A nearest-neighbor Al(Ge)–F(i) pair in diamond-cubic germanium (at the measured lattice, charge 0, atom: Ge with 1 Al at 2.42 Å and 3 Ge at 2.43 to 2.44 Å, 2.4 Å from the defect) was studied in PBEsol ΔSCF on r2SCAN geometries (remark: such values missed their lab check; one k-point can split like atoms by about 0.3 eV), where its Ge 2p XPS chemical shift relative to the defect-free host equals -0.38 eV.